{"compound": "dissociation of adsorbed Mo(C6H6)2 to adsorbed Mo(C6H6) and C6H6 on the Mo(110) surface with CO preadsorbed at a coverage of 9.1 nm⁻²", "system": "simulation cell of 1.75 nm² in the surface plane", "method": "harmonic transition-state theory on RPBE//rev-vdW-DF2", "remark": "the barrier may be too high, as the path starts above the reactants' lowest state; the path may rise further; any barrier to entering the layer is left out; only an estimate, as no saddle converged; may be too fast, as any rise to the separated fragments isn't counted", "log10(reaction probability per collision from the gas) at 300 °C, site blocking by the layer ignored": -21.2}
{"compound": "the reaction CH3CH(CH3)OH* → CH3CH(CH2)OH* + H* on Ru(0001) precovered with 11.8 F per nm²", "system": "1.02 nm² cell", "method": "harmonic transition-state theory on optB88-vdW//rev-vdW-DF2", "remark": "the same calculation in rev-vdW-DF2 missed its lab check on clean surfaces' barriers; the barrier may be too high, as the path starts above the reactants' lowest state; any barrier to entering the layer is left out; may be too fast, as any rise to the separated fragments isn't counted", "log10(reaction probability per collision from the gas) at 300 °C, site blocking by the layer ignored": -4.4}
{"compound": "surface reaction Si2H6_ads → SiH3SiH2_ads + H_ads on Ir(211) with 12.8 × 10¹⁴ cm⁻² of preadsorbed F", "system": "simulation cell of 1.09 nm² in the surface plane", "method": "harmonic transition-state theory on rev-vdW-DF2", "remark": "this method missed its lab check on clean surfaces' barriers; the layer rearranges into a higher form than its reference, and a lower one may exist; the barrier may be too low, as DFT didn't follow the whole path; an earlier saddle may be higher", "log10(reaction probability per collision from the gas) at 300 °C, site blocking by the layer ignored": 0.0}